First-principles data

a-In-Zn-O (cation ratio In:Zn = 1:5), O atom (neighbours Zn at 1.97 Å (which has 3 O), Zn at 1.97 Å (4 O), In at 2.21 Å (6 O), Zn at 2.23 Å (5 O); 3.24 Å from the defect) at an O vacancy with one H 2.1 Å away (charge 0; as H on metal; the missing O was bonded to 4 Zn; the metals nearest to the vacant site are Zn at 1.9 Å, Zn at 2.0 Å, Zn at 2.1 Å, Zn at 2.4 Å and Zn at 2.7 Å) by HSE06 on r²SCAN geometries (remark: a learned potential made the glass; it may ionize in a larger cell; this form is never the stable one in HSE06) -> spin-up minus spin-down s-electron count in the atomic PAW sphere 0.004 electrons, p-orbital spin population in the atom's PAW sphere 0.029 electrons
a-In-Ga-O (cation ratio In:Ga = 1:1), O atom (neighbours Ga at 1.92 Å (which has 5 O), Ga at 1.99 Å (6 O), Ga at 2.11 Å (5 O), In at 2.30 Å (4 O); 3.49 Å from the defect) at an O vacancy holding one H (charge 0; as H on metal; the missing O was bonded to 1 In and 2 Ga; nearest metals Ga at 2.0 Å, Ga at 2.3 Å, In at 2.4 Å, In at 2.7 Å and In at 3.5 Å) by r2SCAN (remark: a learned potential made the glass; this form is never the stable one in HSE06) -> spin-up minus spin-down s-electron count in the atomic PAW sphere 0.005 electrons, p-orbital spin population in the atom's PAW sphere 0.065 electrons
am-InGaZnO4, In atom (neighbours O at 2.04, 2.06, 2.13, 2.19 and 2.20 Å; nearest metal Ga at 2.85 Å; 7.24 Å from the defect) at an O vacancy holding one H (charge 0; as H on metal; the missing O was bonded to 1 In, 1 Ga and 2 Zn; nearest metals Zn at 2.0 Å, Zn at 2.0 Å, Ga at 2.5 Å, In at 2.6 Å and Ga at 3.3 Å) by r2SCAN (remark: a learned potential made the glass; this form is never the stable one in HSE06) -> spin-up minus spin-down s-electron count in the atomic PAW sphere 0.002 electrons, p-orbital spin population in the atom's PAW sphere 0.001 electrons, d contribution to the atomic spin moment inside the PAW sphere 0.001 electrons
a-In-Ga-O (cation ratio In:Ga = 2:1), Ga atom (neighbours O at 1.84, 1.86, 1.87 and 2.18 Å; H at 2.05 Å; nearest metal Ga at 2.89 Å; 1.92 Å from the defect) at an O vacancy holding one H (charge 0; as H on metal; the missing O was bonded to 2 In and 2 Ga; nearest metals Ga at 1.9 Å, Ga at 2.1 Å, In at 2.2 Å, In at 2.6 Å and Ga at 3.4 Å) by r2SCAN (remark: a learned potential made the glass; the structure isn't a minimum in HSE06; it may ionize in a larger cell; this form is never the stable one in HSE06) -> spin-up minus spin-down s-electron count in the atomic PAW sphere 0.016 electrons, p-orbital spin population in the atom's PAW sphere 0.017 electrons, d contribution to the atomic spin moment inside the PAW sphere 0.008 electrons
amorphous 4:2:3 indium-gallium-zinc oxide, Zn atom (neighbours O at 1.89, 2.00, 2.02 and 2.03 Å; nearest metal Zn at 2.76 Å; 5.36 Å from the defect) at an O vacancy holding one H (charge 0; as H on metal; the missing O was bonded to 2 In and 2 Zn; nearest metals In at 1.9 Å, Zn at 2.2 Å, In at 2.3 Å, Zn at 2.3 Å and In at 3.3 Å) by HSE06 on r²SCAN geometries (remark: a learned potential made the glass; this form is never the stable one in HSE06) -> spin-up minus spin-down s-electron count in the atomic PAW sphere 0.002 electrons, p-orbital spin population in the atom's PAW sphere 0.001 electrons, d contribution to the atomic spin moment inside the PAW sphere 0.001 electrons
amorphous Ga2O3, H atom (neighbours Ga at 1.66 Å (which has 4 O), Ga at 2.15 Å (4 O); nearest O at 2.47 and 2.52 Å) at an O vacancy holding one H (charge 0; as H on metal; the missing O was bonded to 3 Ga; nearest metals Ga at 2.0 Å, Ga at 2.1 Å, Ga at 2.1 Å, Ga at 3.0 Å and Ga at 3.2 Å) by HSE06 on r²SCAN geometries (remark: a learned potential made the glass; this form is never the stable one in HSE06) -> spin-up minus spin-down s-electron count in the atomic PAW sphere 0.001 electrons
a-In-Ga-O (cation ratio In:Ga = 1:5), Ga atom (neighbours O at 1.84, 1.87, 1.87, 1.87 and 2.25 Å; nearest metal Ga at 2.90 Å; 5.66 Å from the defect) at an O vacancy holding one H (charge 0; as H on metal; the missing O was bonded to 4 Ga; nearest metals Ga at 1.9 Å, Ga at 2.1 Å, Ga at 2.5 Å, Ga at 2.5 Å and Ga at 2.6 Å) by HSE06 on r²SCAN geometries (remark: a learned potential made the glass; it may ionize in a larger cell; this form is never the stable one in HSE06) -> spin-up minus spin-down s-electron count in the atomic PAW sphere 0.006 electrons, p-orbital spin population in the atom's PAW sphere 0.004 electrons, d contribution to the atomic spin moment inside the PAW sphere 0.001 electrons
a-In-Zn-O (cation ratio In:Zn = 2:1), O atom (neighbours Zn at 2.09 Å (which has 4 O), In at 2.10 Å (3 O), In at 2.17 Å (6 O), In at 2.27 Å (6 O); 3.16 Å from the defect) at an O vacancy holding one H (charge 0; as H on metal; the missing O was bonded to 3 In; nearest metals In at 1.8 Å, In at 2.3 Å, In at 2.3 Å, Zn at 3.1 Å and In at 3.5 Å) by r2SCAN (remark: a learned potential made the glass; it may ionize in a larger cell; this form is never the stable one in HSE06) -> spin-up minus spin-down s-electron count in the atomic PAW sphere 0.003 electrons, p-orbital spin population in the atom's PAW sphere 0.041 electrons